{"compound": "KTlSe", "space_group": "P4/nmm", "method": "HSE06", "magnetic moment per atom [μ_B/atom]": 0.00}
{"compound": "Nb2MoAsTe3", "space_group": "P21/m", "method": "r²SCAN+rVV10", "mean atomic volume [Å³/atom]": 23.4}